First-principles data

Calculations on hexagonal C2 Ge1 Hf3 (P6_3/mmc, No. 194) with DFT (PBEsol) yield a formation energy of -0.98 eV/atom.